Simulation summary

Calculations on K2PtCl6-type Rb2HfCl6 with r²SCAN+rVV10 yield a distance between the nearest hafnium and chlorine atoms of 2.45 Å and a distance between the nearest rubidium and chlorine atoms of 3.54 Å.
Calculations on Na3Nd2YTe6 (space group C2/m) with r²SCAN+rVV10 yield a distance between the nearest yttrium and tellurium atoms of 3.10 Å, a distance between the nearest neodymium and tellurium atoms of 3.16 Å and a distance between the nearest sodium and tellurium atoms of 3.20 Å.
With DFT-r2SCAN, we obtain for NiCo2IrSe8 (space group P2/m) a distance between the nearest cobalt and selenium atoms of 2.44 Å, a distance between nearest selenium atoms of 2.45 Å, a distance between the nearest iridium and selenium atoms of 2.49 Å and a distance between the nearest nickel and selenium atoms of 2.49 Å.
With DFT-r2SCAN, we obtain for nickel copper nitride (Ni4CuN) (space group #15) a distance between the nearest nickel and nitrogen atoms of 1.84 Å and a distance between the nearest nickel and copper atoms of 2.51 Å.